Simulation summary

At the PBEsol level, Cu: the Cu(111) surface with 2 Si and 2 H added, structure 2f2514 shows an energy relative to the initial configuration of -1.40 eV.

At the PBEsol level, InSe: monolayer InSe with 1 Au and 2 O added, and 1 Se removed, structure 9f2a89 shows an energy relative to the initial configuration of -3.11 eV.

At the DFT (r2SCAN) level, Si: the Si(001) surface with 1 N and 1 H added, and 3 Si removed, structure 040bfa shows an energy relative to the initial configuration of -0.94 eV.

At the PBEsol level, HfO2: polar orthorhombic HfO2 with 1 La and 1 Zr added, and 2 Hf and 1 O removed, in charge state −2, structure 465862 shows an energy relative to the initial configuration of -0.26 eV.

According to PBEsol, WSe2: monolayer WSe2 with 3 Si added and 2 Se removed, structure df3c56 has an energy relative to the initial configuration of -0.38 eV.

According to PBEsol, SiC: 4H-SiC with 1 B, 2 C and 1 O added, and 1 Si removed, in charge state −1, structure 9d89a3 has an energy relative to the initial configuration of -0.06 eV.

According to DFT (r2SCAN), In2O3: In2O3 with 2 F and 1 H added, in charge state −1, structure 46a398 has an energy relative to the initial configuration of -0.72 eV.

At the PBEsol level, GaN: the GaN(10−10) surface with 1 Ga and 4 H added, structure 790ae8 shows an energy relative to the initial configuration of -0.41 eV.

At the PBEsol level, AlN: AlN with 5 N added, in charge state +2, structure b30247 shows an energy relative to the initial configuration of 0.17 eV.

According to PBEsol, SiO2: α-quartz with 1 N and 1 O added, structure a632a4 has an energy relative to the initial configuration of 0.29 eV.

At the PBEsol level, TiN: the TiN(001) surface with 2 O and 1 H added, and 1 N removed, structure 1572a4 shows an energy relative to the initial configuration of 0.54 eV.

At the DFT (r2SCAN) level, InP: InP with 1 Si and 2 H added, and 2 In removed, structure ebbe8b shows an energy relative to the initial configuration of -1.64 eV.

At the PBEsol level, C: diamond with 3 C removed, in charge state −1, structure 9f344e shows an energy relative to the initial configuration of 1.76 eV.

According to DFT (r2SCAN), MgO: MgO with 4 H added and 1 Mg removed, in charge state +2, structure 738ef6 has an energy relative to the initial configuration of -1.41 eV.

At the PBEsol level, ZrO2: monoclinic ZrO2 with 1 C and 1 Y added, and 1 Zr removed, in charge state −1, structure 4ad6f3 shows an energy relative to the initial configuration of -0.19 eV.

At the PBEsol level, Ru: the Ru(0001) surface with 1 O, 2 Ru and 1 H added, structure f2d64e shows an energy relative to the initial configuration of -0.90 eV.